At the DFT (r2SCAN) level, orthorhombic B2NiPt [Pmn21] (on the lattice of CoNiB2) shows a mean nearest-neighbour distance of 1.888 Å and an average distance from the Pt site to its 7 nearest neighbors of 2.224 Å.